| Crystal | Symmetry | System | Method | Remark | Result | measured |
|---|---|---|---|---|---|---|
| HfO8SiSn2 | Pmmm | - | PBEsol | - | average electron effective mass 0.28 m_0 | - |
| CuScSeTe | R3m | under uniaxial strain of -4.5% in the [11-20] direction | PBEsol | - | strain energy per atom 6.382 meV atom⁻¹; σ (uniaxial, tension positive) -1.584 GPa | - |
| C4H12F4O2S2Sn2 | P-1 | at 4.5 GPa | HSE06 | - | theoretical lowest direct band-gap energy E_dir 5.211 eV | - |
| Co4FePt4 | I4/mmm | - | PET-OMat-S (machine-learned potential) | - | lowest zone-center optical phonon frequency (negative if imaginary) 86.82 cm^-1 | - |
| AgPdY2 | Fm-3m | - | PET-OMat-S (machine-learned potential) | without LO-TO splitting | highest phonon wavenumber at q = 0 (without LO–TO splitting) 156 cm^-1 | - |
| Co2Fe8PdPt | C2/m | - | MACE-MPA-0 (machine-learned potential) | - | ΔH_f 0.01 eV per atom | - |
| MnPd | P4/mmm | (001) plane strained biaxially by +1% | PBEsol | not the ground state | electronic density of states near the Fermi level (within about 0.2 eV) 0.484 states/eV per atom; mean carrier speed at the Fermi energy 5.564 10⁵ m/s; DOS spin polarization near E_F -42.78 %; largest local magnetic moment (spin contribution) 3.951 Bohr magnetons; strain energy per atom 0.661 meV atom⁻¹; mean in-plane stress (negative in compression) 0.533 GPa | unstrained MnPd (CuAuI type, P4/mmm): ordered moment 4.4 μB (for Mn, 298 K, neutron diffraction) |
| C2H8FN4O4P | Cc | - | HSE06+D3 | - | theoretical bandgap 6.68 eV | - |
| Ga2Pt2ScSr | P-3m1 | - | vdW-DF2 | - | lowest zone-center optical phonon frequency (negative if imaginary) 53.26 cm^-1 | - |
| F6RhSb | R-3 | - | HSE06 | - | density ρ 4.324 g/cc; ⟨d_NN⟩ 2.006 Å; lattice parameter along the a axis 5.595 Å; c-axis lattice parameter 14.39 Å; average distance from the Sb site to its 6 nearest neighbors 2.172 Å | - |
| C8H20Cu2I2N4S4 | P-1 | +1.5% biaxial strain in the (010) plane, other dimensions held | r²SCAN+D3(BJ) | - | theoretical bandgap 2.18 eV | - |
| Sr2TeSeS2 | Pm | - | MS-PBEl | doubtful: it includes the strain energy of another functional's geometry | ΔH_f -1.25 eV per atom | - |